First-principles data

[DFT (r2SCAN)] In-Ga-Zn oxide (amorphous, 2:2:1 metal atomic ratio), In atom (bonded to 5 O; 2.66 Å from the defect) at interstitial H (charge -1; as a hydroxyl; nearest metals Zn at 2.5 Å, Ga at 2.5 Å, In at 2.7 Å, Ga at 2.8 Å and Ga at 2.8 Å) (remark: not checked against measurements; a learned potential made the glass; metals trap two of the electrons, and in HSE06 such forms are almost never as stable as charge +1; without the cell's charged background, about 0.2 eV higher per unit of positive charge; with the core hole its sign may differ): initial-state ΔBE(In 1s) vs. the In mean in the defect-free film = 0.12 eV, initial-state indium 1s core-electron binding energy minus that of the same atom without the defect = -0.46 eV
[DFT (r2SCAN)] non-crystalline InGaZnO4, In atom (with a share of the trapped electrons; neighbours O at 2.12, 2.15 and 2.19 Å; nearest metal Zn at 2.63 Å; 3.6 Å from the defect) at interstitial H (charge -1; as a hydroxyl; nearest metals Ga at 2.2 Å, Zn at 2.4 Å, Ga at 2.4 Å, In at 2.9 Å and Ga at 3.0 Å) (remark: not checked against measurements; a learned potential made the glass; metals trap two of the electrons, and in HSE06 such forms are almost never as stable as charge +1; includes a lasting rearrangement of the glass; without the cell's charged background, about 0.2 eV higher per unit of positive charge; with the core hole its sign may differ): initial-state ΔBE(In 1s) vs. the In mean in the defect-free film = 0.12 eV, initial-state indium 1s core-electron binding energy minus that of the same atom without the defect = 0.09 eV
[DFT (r2SCAN)] In-Ga-Zn oxide (amorphous, 5:1:3 metal atomic ratio), In atom (bonded to 6 O; 3.24 Å from the defect) at an O vacancy holding one H (charge +1; as H on metal; the missing O was bonded to 3 In and 1 Ga; nearest metals Ga at 1.8 Å, In at 2.2 Å, In at 2.3 Å, In at 2.3 Å and In at 3.4 Å) (remark: not checked against measurements; a learned potential made the glass; without the cell's charged background, about 0.2 eV higher per unit of positive charge; with the core hole its sign may differ): initial-state ΔBE(In 1s) vs. the In mean in the defect-free film = 0.11 eV, initial-state indium 1s core-electron binding energy minus that of the same atom without the defect = 0.04 eV
[DFT (r2SCAN)] amorphous indium zinc oxide with an atomic In:Zn ratio of 1:1, In atom (neighbours O at 2.10, 2.18, 2.18, 2.19, 2.27 and 2.42 Å; nearest metal In at 3.23 Å; 3.53 Å from the defect) at an O vacancy (charge +2; the missing O was bonded to 3 In and 1 Zn; nearest metals In at 2.1 Å, Zn at 2.5 Å, In at 2.6 Å, In at 2.6 Å and In at 3.5 Å) (remark: not checked against measurements; a learned potential made the glass; includes a lasting rearrangement of the glass; without the cell's charged background, about 0.2 eV higher per unit of positive charge; with the core hole its sign may differ): initial-state ΔBE(In 1s) vs. the In mean in the defect-free film = -0.29 eV, initial-state indium 1s core-electron binding energy minus that of the same atom without the defect = -0.53 eV